Formula, Symmetry, System, Theory, Density of states within about 0.2 eV of the Fermi level [states/eV per atom], Mean Fermi velocity [10⁵ m/s], Energy relative to the unstrained cell [meV/atom], "Uniaxial stress, positive in tension [GPa]"
hexagonal Ni2AsSb, No. 187, -1.5% [11-20] uniaxial strain, r²SCAN, 0.448, 6.350, 1.497, -1.962